Computed values

SrAu2F8 (I-4, #82) / r2SCAN / mean on site force constant (Sr): 90 N/m / mean on site force constant (Au): 586 N/m / mean on site force constant (F): 149 N/m
Ti(N3)Cl3 (P-1) / r2SCAN+rVV10 / mean on site force constant (Ti): 276 N/m / mean on site force constant (N): 705 N/m / mean on site force constant (Cl): 96 N/m
Sr6HoSc(BO3)6 (R-3) / r2SCAN / mean on site force constant (Sr): 113 N/m / mean on site force constant (Ho): 238 N/m / mean on site force constant (Sc): 295 N/m / mean on site force constant (B): 621 N/m / mean on site force constant (O): 300 N/m
CmCl3 (P63/m, #176) / r2SCAN / mean on site force constant (Cm): 119 N/m / mean on site force constant (Cl): 73 N/m
KPrTe4 (P4/nbm, #125) / r2SCAN+rVV10 / mean on site force constant (K): 27 N/m / mean on site force constant (Pr): 105 N/m / mean on site force constant (Te): 81 N/m
LaCu2F6 (C2/m) / r2SCAN / mean on site force constant (La): 193 N/m / mean on site force constant (Cu): 128 N/m / mean on site force constant (F): 76 N/m
Cu2HgSnTe3Se (Cm) / r2SCAN+rVV10 / mean on site force constant (Cu): 65 N/m / mean on site force constant (Hg): 63 N/m / mean on site force constant (Sn): 146 N/m / mean on site force constant (Te): 118 N/m / mean on site force constant (Se): 115 N/m
Sc3Te2S2 (C2/m, #12) / r2SCAN / mean on site force constant (Sc): 99 N/m / mean on site force constant (Te): 108 N/m / mean on site force constant (S): 114 N/m